DFT results

HSE06 hybrid DFT predicts that orthorhombic tristrontium diarsenide (Immm) has a computed direct gap Eg,dir of 0.720 eV and a hole eff. mass (directional harmonic avg.) of 0.687 m_e. HSE06 hybrid DFT gives B1 aluminium nitride a CBM effective mass of 0.38 m_e. PET-OMat-S (machine-learned potential) gives orthorhombic CuCd2GaS4 (Pmn2_1) a minimum optical phonon frequency ω_min at the Γ point (imaginary modes negative) of 45.03 cm^-1. GGA-PBEsol gives Ba2TlSbO6 (Fm-3m) (-3% biaxial strain in the (001) plane) an energy difference ΔE with respect to the unstrained lattice of 23.49 meV atom⁻¹ and an average in-plane stress (tensile positive) of -8.809 GPa. M06-SX gives trigonal LaZrSbO6 (P312) a computed electronic band gap of 5.48 eV. HSE06 hybrid DFT predicts that orthorhombic IrCoNi2Al4 (Pmm2) has an electronic density of states near the Fermi level (within about 0.4 eV) of 0.292 states/eV per atom. r2SCAN meta-GGA gives orthorhombic PdCo3B2 (Fmm2) a computed electronic band gap of 0.00 eV. HSE06 hybrid DFT gives rhombohedral LaTiP2 (R-3m) (remark: doubtful: it includes the strain energy of another functional's geometry) a formation energy of -1.40 eV per atom. GGA-PBEsol gives NbPbAs (P4/nmm) (remark: without LO-TO splitting) a highest phonon wavenumber at q = 0 (without LO–TO splitting) of 247 cm^-1. HSE06 hybrid DFT gives rhombohedral ZnIn4P4Se (R3m) a cell parameter a of 4.153 Å, a unit-cell edge length c of 50.72 Å, a calculated density of 4.783 g cm⁻³, a ⟨dNN⟩ of 2.500 Å, a shortest Zn–neighbor distance in the first coordination shell of 2.335 Å and a maximum distance from Zn to its first-shell neighbors of 2.553 Å. rVV10 gives trigonal Al3GaS4F4 (P3m1) a hole eff. mass (directional harmonic avg.) of 1.883 m_e, a Voigt–Reuss–Hill shear modulus of 19.15 GPa, a polycrystalline Young's modulus (Hill) of 48.82 GPa, a C11 of 96.48 GPa and a C12 of 32.74 GPa. HSE06+D3(BJ) gives monoclinic GaSb5 (C2/c) (pressurized to 6 GPa) an electronic density of states near the Fermi level (within about 0.4 eV) of 0.379 states/eV per atom. PBE0@PBE predicts that In2AsP (P1) has a computed electronic band gap of 1.37 eV. GGA-PBEsol gives rhombohedral AcCd2BiO6 (R3) (-1.2% isotropic strain within the (0001) plane) an atomic volume of 15.0 Å³ per atom. GGA-PBEsol gives tetragonal LaPtGaN (P4/nmm) (uniaxial strain ∥ [100]: -1.2%) an atomic volume of 17.2 Å³ per atom. GGA-PBEsol gives orthorhombic Ti5Pt (Cmmm) (uniaxial strain ∥ [010]: +3%) an atomic volume of 16.0 Å³ per atom.